Formula & Symmetry & Functional & Remark & Enthalpy of mixing ΔH_mix from the Cm end members AlB5N5As and GaB5N5As [meV/atom] \\
\hline
AlGaB10N10As2 & P1 & r2SCAN+D3(BJ) & doubtful: the cells may differ in a second way, such as a distortion that only some of them made, so their differences needn't come from the stated change & -6.402 \\